transition-state theory on optB88-vdW//r²SCAN+rVV10 run on bare Ru(0001), reaction [C6H15O3Si]* + Ru(PhEt)(Et-chd) → [C6H15O3Si]Ru(PhEt)* + Et-chd (Ru(PhEt)(Et-chd) = (1-ethyl-1,4-cyclohexadiene)(ethylbenzene)ruthenium) at a full inhibitor layer of trimethoxy(propyl)silane (bound by Si(nPr)(OMe)3 → SiC6H15O3* + ½ H2; 1.9 per nm²), 1.57 nm² cell, gas at 10 Pa (remark: not checked against measurements; a spectator ligand has slipped on or left its metal; from a constrained structure, not a true saddle; the products lie above the transition state; with estimated vibrations) finished: common logarithm of the net per-site reaction rate in s⁻¹ at 150 °C, competition from other reactions ignored = -22.7, common logarithm of the net per-site reaction rate in s⁻¹ at 250 °C, competition from other reactions ignored = -18.4, common logarithm of the net per-site reaction rate in s⁻¹ at 350 °C, competition from other reactions ignored = -15.4
transition-state theory on HSE06-D3(BJ)//r²SCAN+rVV10 run on methyl-functionalized amorphous SiO₂ (model of SiOCH) with 2.8 Si-CH₃/nm² and 1.4 OH/nm², reaction O-H* + GeH4 → O-GeH3* + H2, 1.45 nm² cell, gas at 10 Pa (remark: r2SCAN+rVV10 missed its lab check on sticking probabilities; one patch of a glass that a learned potential made; the slab may have a lower form) finished: common logarithm of the net per-site reaction rate in s⁻¹ at 150 °C, competition from other reactions ignored = -18.5, common logarithm of the net per-site reaction rate in s⁻¹ at 250 °C, competition from other reactions ignored = -14.6, common logarithm of the net per-site reaction rate in s⁻¹ at 350 °C, competition from other reactions ignored = -12.0, common logarithm of the net per-site reaction rate in s⁻¹ at 450 °C, competition from other reactions ignored = -10.1
transition-state theory on rev-vdW-DF2//r²SCAN+rVV10 run on amorphous Si3N4 with 4.3 NH2 and 4.3 NH per nm², reaction N-H* + HfCpCl3 → N-HfCl3* + CpH (HfCpCl3 = trichloro(cyclopentadienyl)hafnium), 1.16 nm² cell, gas at 10 Pa (remark: this method missed its lab check on sticking probabilities; its edge-sharing tetrahedra may be unusually reactive; one patch of a glass that a learned potential made; the slab has a lower form; with estimated vibrations) finished: common logarithm of the net per-site reaction rate in s⁻¹ at 150 °C, competition from other reactions ignored = -8.2, common logarithm of the net per-site reaction rate in s⁻¹ at 250 °C, competition from other reactions ignored = -7.4, common logarithm of the net per-site reaction rate in s⁻¹ at 350 °C, competition from other reactions ignored = -6.8, common logarithm of the net per-site reaction rate in s⁻¹ at 450 °C, competition from other reactions ignored = -6.3
transition-state theory on ωB97M-V//r²SCAN+rVV10 run on a-HfO₂ (6.7 OH/nm²), reaction Si(nBu)(OH)3 → C4H11O3Si* + H* (by O-H scission; Si(nBu)(OH)3 = butyltrihydroxysilane), 1.19 nm² cell, gas at 10 Pa (remark: r2SCAN+rVV10 missed its lab check on sticking probabilities; one patch of a glass that a learned potential made; other bonds change too; the product can fall back, so it assumes a further step that takes 1 s; the product is barely a minimum) finished: common logarithm of the net per-site reaction rate in s⁻¹ at 150 °C, competition from other reactions ignored = -3.3, common logarithm of the net per-site reaction rate in s⁻¹ at 250 °C, competition from other reactions ignored = -2.7, common logarithm of the net per-site reaction rate in s⁻¹ at 350 °C, competition from other reactions ignored = -3.3, common logarithm of the net per-site reaction rate in s⁻¹ at 450 °C, competition from other reactions ignored = -5.1
transition-state theory on rev-vdW-DF2//r²SCAN+rVV10 run on bare W(110) surface, reaction MeSO3H → CH3O3S* + H* (by C-H scission; MeSO3H = methanesulfonic acid), 1.13 nm² cell, gas at 10 Pa (remark: this method missed its lab check on sticking probabilities; a lower path may exist; a lower, reacted state exists; assumes that the H is carried off; with estimated vibrations) finished: common logarithm of the net per-site reaction rate in s⁻¹ at 150 °C, competition from other reactions ignored = 4.2, common logarithm of the net per-site reaction rate in s⁻¹ at 250 °C, competition from other reactions ignored = 3.4, common logarithm of the net per-site reaction rate in s⁻¹ at 350 °C, competition from other reactions ignored = 2.8, common logarithm of the net per-site reaction rate in s⁻¹ at 450 °C, competition from other reactions ignored = 2.3
transition-state theory on rev-vdW-DF2//r²SCAN+rVV10 run on amorphous Al2O3 with 7.2 OH per nm², reaction O-H* + MoO2Cl2 → O-MoO2Cl* + HCl at a full inhibitor layer of benzenethiol (bound by PhSH + OH* → C6H5S* + H2O; 2.7 per nm²), less one molecule per cell,, 1.11 nm² cell, gas at 10 Pa (remark: not checked against measurements; one patch of a glass that a learned potential made; the slab has a lower form; with estimated vibrations) finished: common logarithm of the net per-site reaction rate in s⁻¹ at 250 °C, competition from other reactions ignored = -2.7, common logarithm of the net per-site reaction rate in s⁻¹ at 400 °C, competition from other reactions ignored = -2.2, common logarithm of the net per-site reaction rate in s⁻¹ at 550 °C, competition from other reactions ignored = -1.8
transition-state theory on rev-vdW-DF2//r²SCAN+rVV10 run on bare Cu(111), reaction SiH2I2 → SiH2I* + I* at a full inhibitor layer of aniline (bound by aniline → C6H6N* + ½ H2; 5.4 per nm²), less one molecule per cell,, 1.48 nm² cell, gas at 10 Pa (remark: not checked against measurements; from a constrained structure, not a true saddle; the product can fall back, so it assumes a further step that takes 1 s; the top may be a constrained point on the way into the layer; with estimated vibrations) finished: common logarithm of the net per-site reaction rate in s⁻¹ at 250 °C, competition from other reactions ignored = -12.5, common logarithm of the net per-site reaction rate in s⁻¹ at 400 °C, competition from other reactions ignored = -12.5, common logarithm of the net per-site reaction rate in s⁻¹ at 550 °C, competition from other reactions ignored = -12.4
transition-state theory on optB88-vdW//r²SCAN+rVV10 run on bare TiN(100) surface, reaction Ru(EtCp)(dmpd) → C14H19Ru* + H* (by C-H scission, with the H going to the surface's N; Ru(EtCp)(dmpd) = (2,4-dimethylpentadienyl)(ethylcyclopentadienyl)ruthenium), 1.16 nm² cell, gas at 10 Pa (remark: r2SCAN+rVV10 missed its lab check on sticking probabilities; the product can fall back, so it assumes a further step that takes 1 s; with estimated vibrations) finished: common logarithm of the net per-site reaction rate in s⁻¹ at 150 °C, competition from other reactions ignored = -10.3, common logarithm of the net per-site reaction rate in s⁻¹ at 250 °C, competition from other reactions ignored = -10.9, common logarithm of the net per-site reaction rate in s⁻¹ at 350 °C, competition from other reactions ignored = -11.3, common logarithm of the net per-site reaction rate in s⁻¹ at 450 °C, competition from other reactions ignored = -11.6
transition-state theory on rev-vdW-DF2//r²SCAN+rVV10 run on bare Mo(110) surface, reaction MoO2Cl2 → MoO2Cl* + Cl* at a full inhibitor layer of hexanethiol (bound by HexSH → C6H13* + S* + ½ H2; 2.6 per nm²), 1.54 nm² cell, gas at 10 Pa (remark: not checked against measurements; a higher saddle may lie on the way; from a constrained structure, not a true saddle; the inhibitors move aside, over an unknown barrier; the product can fall back, so it assumes a further step that takes 1 s; with estimated vibrations) finished: common logarithm of the net per-site reaction rate in s⁻¹ at 250 °C, competition from other reactions ignored = 1.7, common logarithm of the net per-site reaction rate in s⁻¹ at 400 °C, competition from other reactions ignored = 1.3, common logarithm of the net per-site reaction rate in s⁻¹ at 550 °C, competition from other reactions ignored = -0.6